First-principles data

| Formula | Symmetry | System | Functional | Result | experiment |
|---|---|---|---|---|---|
| Sn4ZnSe5 | I4/mmm, tetragonal | pressurized to 1 GPa | r²SCAN | unit-cell edge length a 4.206 Å; lattice parameter c 29.40 Å; ρ 5.969 g/cc; mean distance to the closest neighbouring atom 2.674 Å; minimum first-shell coordination distance d_min of Se 2.478 Å; maximum distance from Se to its first-shell neighbors 3.283 Å | - |
| Ti3P2Se3 | P-62m | - | GGA-PBE | unit-cell edge length a 7.116 Å; lattice parameter c 3.342 Å; ρ 5.013 g/cc; mean distance to the closest neighbouring atom 2.527 Å | - |
| ThGa2 | I41/amd, tetragonal | +0.8% (001) biaxial strain | r²SCAN | unit-cell edge length a 4.302 Å; lattice parameter c 14.55 Å; ρ 9.164 g/cc; mean distance to the closest neighbouring atom 2.702 Å; minimum first-shell coordination distance d_min of Th 3.238 Å; maximum distance from Th to its first-shell neighbors 3.276 Å | unstrained ThGa2 (α-Si2Th type, I41/amd): a = 4.247, c = 14.701 Å |
| CuBiS2 | P3m1, trigonal | pressurized to 6 GPa | GGA-PBEsol | unit-cell edge length a 3.661 Å; lattice parameter c 7.129 Å; ρ 6.755 g/cc; mean distance to the closest neighbouring atom 2.316 Å; minimum first-shell coordination distance d_min of Bi 2.722 Å; maximum distance from Bi to its first-shell neighbors 2.729 Å | CuBiS2 (emplectite, Pnma) at ambient pressure: density = 6.38 g/cm³ |
| In2GaAlAs3P | Cm, monoclinic | -1.2% (001) biaxial strain | GGA-PBEsol | unit-cell edge length a 13.47 Å; lattice parameter b 4.068 Å; lattice parameter c 7.182 Å; ρ 4.975 g/cc; mean distance to the closest neighbouring atom 2.444 Å; minimum first-shell coordination distance d_min of P 2.359 Å | - |
| CuGaW2O8 | P2, monoclinic | - | r²SCAN | unit-cell edge length a 4.610 Å; lattice parameter b 5.649 Å; lattice parameter c 4.926 Å; ρ 8.143 g/cc; mean distance to the closest neighbouring atom 1.878 Å; ∠(a, c) of the conventional cell 90.60 degrees | - |
| Ni2PCl | P-4m2, tetragonal | - | GGA-PBE | unit-cell edge length a 3.109 Å; lattice parameter c 6.589 Å; ρ 4.793 g/cc; mean distance to the closest neighbouring atom 2.215 Å; minimum first-shell coordination distance d_min of Cl 2.371 Å; maximum distance from Cl to its first-shell neighbors 2.371 Å | - |
| W2MoSi6 | C222, orthorhombic | pressurized to 2.5 GPa | GGA-PBEsol | unit-cell edge length a 4.559 Å; lattice parameter b 7.905 Å; lattice parameter c 6.570 Å; ρ 8.866 g/cc; mean distance to the closest neighbouring atom 2.547 Å; minimum first-shell coordination distance d_min of W 2.563 Å | - |